First-principles data

| formula | symmetry | case | functional | surface energy per unit area [J/m^2] |
|---|---|---|---|---|
| Pd₅Ag₂(100) | #15 | d_slab = 12.3 Å | DFT-PBEsol | 1.95 |